Formula, Case, Functional, Remark, Result
Ga-Zn-O in the amorphous phase (Ga:Zn at. ratio 1:2), "Zn atom (bonded to 4 O; 3.77 Å from the defect) (the lower in coupling of 2 such) at an O vacancy with one H 3.8 Å away (charge -1; as H on metal; the missing O was bonded to 2 Ga and 1 Zn; the metals nearest to the vacant site are Zn at 1.7 Å, Ga at 1.8 Å, Zn at 2.1 Å, Zn at 2.4 Å and Zn at 2.8 Å)", r²SCAN, "such values missed their lab check; a learned potential made the glass; metals trap two of the electrons, and in HSE06 such forms are almost never as stable as charge +1", ⁶⁷Zn C_Q 14.9 MHz; η (EFG) 0.34
amorphous In-Ga-Zn oxide (In:Ga:Zn = 3:2:1), "Zn atom (bonded to 4 O; 3.98 Å from the defect) at an O vacancy (charge +2; the missing O was bonded to 1 In and 2 Ga; nearest metals In at 2.3 Å, Ga at 2.3 Å, Ga at 2.4 Å, In at 2.9 Å and In at 3.4 Å)", LAK on r²SCAN geometries, such values missed their lab check; a learned potential made the glass; includes a lasting rearrangement of the glass, ⁶⁷Zn C_Q 26.2 MHz
"amorphous multicomponent oxide with In, Ga and Zn cations in a mole ratio of 1:1:4", "Zn atom (bonded to 4 O; 3.37 Å from the defect) at an O vacancy with one H 2.1 Å away (charge -1; as H on metal; the missing O was bonded to 1 Ga and 2 Zn; the metals nearest to the vacant site are Ga at 1.5 Å, Zn at 1.6 Å, Zn at 1.9 Å, Ga at 3.3 Å and Zn at 3.4 Å)", HSE06 on r²SCAN geometries, "such values missed their lab check; a learned potential made the glass; it may ionize in a larger cell; metals trap two of the electrons, and in HSE06 such forms are almost never as stable as charge +1", ⁶⁷Zn C_Q 26.0 MHz
"amorphous multicomponent oxide with In, Ga and Zn cations in a mole ratio of 1:3:2", "Zn atom (bonded to 4 O at 1.98 to 2.18 Å), quenched sample no. 8, free of defects", r²SCAN, such values missed their lab check; a learned potential made the glass, ⁶⁷Zn C_Q -14.1 MHz; η (EFG) 0.87
In-Zn-O in the amorphous phase (In:Zn at. ratio 1:2), "Zn atom (bonded to 4 O at 1.88 to 2.06 Å), quenched sample no. 4, free of defects", r²SCAN, such values missed their lab check; a learned potential made the glass, ⁶⁷Zn C_Q -18.3 MHz; η (EFG) 0.77
amorphous Ga-Zn oxide (Ga:Zn = 2:1), "Zn atom (bonded to 4 O; 3.91 Å from the defect) at interstitial H (charge +1; as a hydroxyl; nearest metals Zn at 2.4 Å, Ga at 2.4 Å, Ga at 2.6 Å, Zn at 2.6 Å and Ga at 2.8 Å)", LAK on r²SCAN geometries, such values missed their lab check; a learned potential made the glass; includes a lasting rearrangement of the glass, ⁶⁷Zn C_Q 25.3 MHz
"amorphous multicomponent oxide with In, Ga and Zn cations in a mole ratio of 2:1:3", "Zn atom (bonded to 4 O at 1.95 to 2.04 Å), quenched sample no. 4, free of defects", HSE06 on r²SCAN geometries, such values missed their lab check; a learned potential made the glass, ⁶⁷Zn C_Q -13.6 MHz
amorphous Ga-Zn oxide (Ga:Zn = 1:5), "Zn atom (bonded to 4 O; 3.81 Å from the defect) at an O vacancy with one H 2.1 Å away (charge -1; as H on metal; the missing O was bonded to 1 Ga and 2 Zn; the metals nearest to the vacant site are Ga at 1.4 Å, Zn at 1.7 Å, Zn at 1.7 Å, Zn at 2.9 Å and Ga at 3.2 Å)", HSE06 on r²SCAN geometries, "such values missed their lab check; a learned potential made the glass; metals trap two of the electrons, and in HSE06 such forms are almost never as stable as charge +1", ⁶⁷Zn C_Q 21.6 MHz
amorphous In-Ga-Zn oxide (In:Ga:Zn = 1:3:6), "Zn atom (bonded to 4 O; 2.57 Å from the defect) at interstitial H (charge -1; as a hydroxyl; nearest metals Zn at 2.6 Å, Zn at 2.6 Å, Zn at 2.6 Å, Ga at 2.6 Å and Zn at 2.8 Å)", HSE06 on r²SCAN geometries, "such values missed their lab check; a learned potential made the glass; it may ionize in a larger cell; metals trap two of the electrons, and in HSE06 such forms are almost never as stable as charge +1; includes a lasting rearrangement of the glass", ⁶⁷Zn C_Q 43.5 MHz
amorphous In-Ga-Zn oxide (In:Ga:Zn = 2:1:2), "Zn atom (bonded to 4 O; to 5 O without the defect; 3.62 Å from the defect) at an O vacancy (charge +2; the missing O was bonded to 2 In and 1 Zn; nearest metals In at 1.7 Å, In at 2.4 Å, Zn at 2.8 Å, Ga at 3.1 Å and Zn at 3.5 Å)", HSE06 on r²SCAN geometries, such values missed their lab check; a learned potential made the glass, ⁶⁷Zn C_Q -22.2 MHz
amorphous In-Zn oxide (In:Zn = 1:3), "Zn atom (bonded to 4 O at 1.88 to 2.02 Å), defect-free, quenched sample 5", HSE06 on r²SCAN geometries, such values missed their lab check; a learned potential made the glass, ⁶⁷Zn C_Q 24.4 MHz
In-Zn-O in the amorphous phase (In:Zn at. ratio 1:5), "Zn atom (with a share of the trapped electrons; neighbours O at 1.93, 2.05 and 2.25 Å; nearest metal Zn at 2.44 Å; 1.53 Å from the defect) at an O vacancy (charge 0; the missing O was bonded to 1 In and 3 Zn; nearest metals Zn at 1.5 Å, Zn at 2.0 Å, Zn at 2.4 Å, In at 2.5 Å and Zn at 3.1 Å)", r²SCAN, "such values missed their lab check; a learned potential made the glass; the sign means little, as η is near 1", ⁶⁷Zn C_Q 23.0 MHz; η (EFG) 0.96